InSc5N5Sb (space group P3m1, trigonal)
functional: rVV10
ρ: 4.328 g cm⁻³
average distance from each atom to its closest neighbor: 2.172 angstrom
lattice constant a: 3.556 angstrom
lattice constant c: 18.62 angstrom
d_avg (Sc site to first-shell neighbours): 2.113 angstrom

ZrNb2N3 (space group Immm, orthorhombic), biaxially strained by +2.4% in the (100) plane
functional: PBE
lattice constant a: 3.095 angstrom
unit cell dimension b: 4.577 angstrom
lattice constant c: 9.833 angstrom
ρ: 7.607 g cm⁻³
average distance from each atom to its closest neighbor: 2.226 angstrom
shortest center-to-vertex distance in the N coordination polyhedron: 2.209 angstrom

CoNiSi (space group F-43m)
functional: r2SCAN
remark: doubtful
elastic constant C11: 200.9 GPa
elastic constant C12: 220.9 GPa
elastic constant C44: -155.0 GPa

Cs2AuF4 (space group I4/mmm, tetragonal), biaxially strained by +2.4% in the (001) plane, cell otherwise fixed
functional: PBEsol
average distance from each atom to its closest neighbor: 2.413 angstrom
shortest center-to-vertex distance in the Au coordination polyhedron: 2.046 angstrom
maximum first-shell bond length around gold: 2.399 angstrom

Sr2RuSnO6 (space group C2/m, monoclinic), [100] axis strained uniaxially by +0.5%
functional: PBEsol
volume per atom: 12.7 Å³ per atom

NbSi5C3Ge3 (space group P3m1, trigonal)
functional: PBE
volume per atom: 16.0 Å³ per atom

AuCo2Sn (space group P-6m2), no spin
functional: PBEsol
volume per atom: 15.9 Å³ per atom

Pb3HfZr2O9 (space group P3m1, trigonal), biaxially strained by +1.5% in the (0001) plane
functional: PBEsol
electron effective mass m*: 0.36 mₑ